## Pb4Sn3Se2Te5 (R3m)
DFT (LDA) results
remark: doubtful: it includes the strain energy of another functional's geometry
heat of formation: -0.39 eV per atom

## Ge5S7 (C2/m, no. 12)
MACE-MPA-0 (machine-learned potential) results
heat of formation: -0.19 eV per atom

## Ag2I6Ir (R-3, no. 148)
HSE06+D3(BJ) results
heat of formation: -0.51 eV per atom

## Al3GaO8Tl (Cm, no. 8)
DFT-PBEsol results
heat of formation: -2.19 eV per atom

## Pb4STe3 (R-3m), R3m order with 12% unlike pairs
SOGGA results
remark: doubtful: it includes the strain energy of another functional's geometry
heat of formation: -0.36 eV per atom

## Ag2S3 (R-3m, no. 166)
RPA@r2SCAN results
heat of formation: 0.21 eV per atom

## yttrium oxytungstate (Y2WO6) (C2/m, no. 12)
WC results
remark: doubtful: it includes the strain energy of another functional's geometry
heat of formation: -3.07 eV per atom
measured: Y2WO6 (P2/c): formation enthalpy -2929 kJ/mol

## Sr4SbAsBr2 (I-4m2)
SOGGA results
heat of formation: -1.53 eV per atom